{"compound": "Pb2Bi2Po2S3", "space_group": "P-3m1", "method": "hybrid DFT (HSE06)", "calculated smallest direct gap [eV]": 0.64}
{"compound": "BaMg31Ru32P32", "space_group": "Cm", "system": "spin polarisation off", "method": "DFT (r2SCAN)", "mean atomic volume [Å3/atom]": 14.8}
{"compound": "Sr17Cu18HgP18", "space_group": "P-3m1", "method": "hybrid DFT (HSE06)", "mean atomic volume [Å3/atom]": 20.8}
{"compound": "Mg2Pt3In", "space_group": "Cmmm", "method": "r2SCAN+rVV10", "mean atomic volume [Å3/atom]": 16.0}
{"compound": "ZrTi7V16O56", "space_group": "R-3", "method": "DFT (r2SCAN)", "bulk modulus B [GPa]": 21}
{"compound": "YSn2", "space_group": "Cmcm", "system": "(131) slab", "method": "DFT (PBEsol)", "surface energy per unit area [J m-2]": 0.96}
{"compound": "ZnAl2GeN4", "space_group": "I-42m", "system": "(110) slab", "method": "HSE06, as a correction to r2SCAN", "depth of the HSE06 conduction band minimum below the vacuum level [eV]": 2.62, "ionization energy of the lowest-energy surface (HSE06) [eV]": 6.87}
{"compound": "Hg3BeTe4", "space_group": "I-42m", "method": "r2SCAN+rVV10", "mean atomic volume [Å3/atom]": 31.1}
{"compound": "Y4In2O", "space_group": "I4/mmm", "method": "DFT (r2SCAN)", "formation energy [eV atom⁻¹]": -1.30}
{"compound": "Mg4Cd11SnTe16", "space_group": "I-42m", "system": "(312) slab", "method": "DFT (r2SCAN)", "surface energy per unit area [J m-2]": 0.38}
{"compound": "Pr3Re2O9", "space_group": "P-1", "system": "(010) slab", "method": "DFT (r2SCAN)", "surface energy per unit area [J m-2]": 1.12}
{"compound": "Co2Ga2Ge", "space_group": "P-3m1", "method": "a learned potential, on slabs that it relaxed and DFT didn't", "Wulff-averaged surface energy from slabs optimized by a machine learning interatomic potential without DFT relaxation [J m-2]": 1.69, "Wulff area fraction of the main facet family from slabs relaxed with a machine-learning potential but not with DFT [%]": 37, "equilibrium morphology flatness from MLFF-optimised slabs without DFT re-optimisation": 1, "elongation of the equilibrium crystal shape from slabs relaxed with a machine-learned potential rather than DFT": 1.09, "sphericity Ψ of the Wulff construction from slabs optimized with a machine-learned interatomic potential and not with DFT": 0.94}
{"compound": "BiCuS", "space_group": "Pnma", "method": "DFT (r2SCAN)", "density [g cm⁻³]": 7.06, "formation energy with respect to competing phases [meV atom⁻¹]": 75, "cohesive energy [eV atom⁻¹]": 3.21}
{"compound": "V2BC", "space_group": "Cmcm", "method": "DFT (r2SCAN)", "bulk modulus B [GPa]": 282}
{"compound": "LaAlTeO6", "space_group": "P312", "method": "DFT (r2SCAN)", "bulk modulus B [GPa]": 150}
{"compound": "perovskite calcium hafnate", "system": "(001) slab", "method": "DFT (r2SCAN)", "IP [eV]": 6.14}
{"compound": "alpha-ThSi2-type calcium disilicide", "method": "DFT (r2SCAN)", "magnetization M [Bohr magnetons per atom]": 0.00}
{"compound": "Mg2FeIr5B2", "space_group": "P4/mbm", "system": "(110) surface", "method": "DFT (r2SCAN)", "meta-GGA (r2SCAN) adsorption energy for *H [eV]": -0.94, "energy of adsorption of CO (r²SCAN meta-GGA) [eV]": -1.734, "difference in adsorption energy (H minus CO) at the r2SCAN level [eV]": 0.79}
{"compound": "Ca3ZnO", "space_group": "Pm-3m", "method": "r2SCAN+rVV10", "modulus of rigidity [GPa]": 33, "E-modulus [GPa]": 81}
{"compound": "La2Rh4P3", "space_group": "P-62m", "method": "DFT (r2SCAN)", "density [g cm⁻³]": 8.28, "formation energy with respect to competing phases [meV atom⁻¹]": 82, "cohesive energy [eV atom⁻¹]": 5.59, "density of states at the Fermi level [per eV per atom]": 0.31}
{"compound": "Tb2Zn2Ga3", "space_group": "Cmcm", "system": "(103) slab", "method": "DFT (r2SCAN)", "surface energy per unit area [J m-2]": 1.34}
{"compound": "Pd5AgSn3", "space_group": "P63/mcm", "system": "(0001) surface", "method": "RPBE", "surface energy per unit area [J m-2]": 0.71}
{"compound": "Mg4VO5", "space_group": "I4/m", "method": "r2SCANh", "formation energy [eV atom⁻¹]": -2.89}
{"compound": "Hf3Mo2N3", "space_group": "I4/mmm", "method": "DFT (r2SCAN)", "modulus of rigidity [GPa]": 171, "E-modulus [GPa]": 424}
{"compound": "Sc3Hf4N8", "space_group": "C2/m", "method": "r2SCAN+rVV10", "magnetization M [Bohr magnetons per atom]": 0.00}
{"compound": "Ga2V4O9", "space_group": "P-3c1", "method": "DFT (r2SCAN)", "magnetization M [Bohr magnetons per atom]": 0.00}
{"compound": "Hf2Ti3N4", "space_group": "P-3m1", "system": "interstitial gallium (Ga_i)", "method": "DFT (r2SCAN)", "Ga–host binding energy for a single guest atom [eV]": -2.25, "relaxation volume of one Ga interstitial [Å^3]": 15.8, "net cell magnetic moment change ΔM for one added Ga atom [μB]": 0.00}
{"compound": "Co4Pd3", "space_group": "I4/mmm", "method": "DFT (r2SCAN)", "modulus of rigidity [GPa]": 84, "E-modulus [GPa]": 219}
{"compound": "Ti3TlC", "space_group": "Pm-3m", "system": "(100) surface", "method": "RPBE", "ΔE_H (RPBE) [eV]": -0.67}
{"compound": "CuAlTeSe", "space_group": "I2_12_12_1", "system": "(101) slab", "method": "DFT (r2SCAN)", "remark": "from the mean of two faces 0.4 eV apart", "VBM depth below vacuum (semi-local functional) [eV]": 5.25, "electron affinity at the semilocal level [eV]": 4.01}
{"compound": "Pd3Sb", "space_group": "Pmma", "system": "(001) slab", "method": "DFT (r2SCAN)", "surface energy per unit area [J m-2]": 1.04}
{"compound": "CuBSeS", "space_group": "Cc", "method": "DFT (r2SCAN)", "magnetization M [Bohr magnetons per atom]": 0.00}